1. Co2V2O7 [P21/c], neutral V vacancy, site 4e at 0.36 0.74 0.03, V-rich: r²SCAN+U net magnetic moment change Δμ 1 μB
2. CdI2-type tin(IV) selenide, neutral Sn vacancy, Sn-rich growth conditions: r²SCAN+rVV10 (remark: ends as Se on Sn's site beside a vacancy of Se) net magnetic moment change Δμ 0.0 μB
3. MgCdTe2 [Pmc21], neutral Cd vacancy, Cd-rich: r²SCAN+rVV10 net magnetic moment change Δμ 0.0 μB
4. nickel(II) orthosilicate (Ni2SiO4) [Pnma], neutral Si vacancy, Si-rich growth conditions: r²SCAN+U net magnetic moment change Δμ 4 μB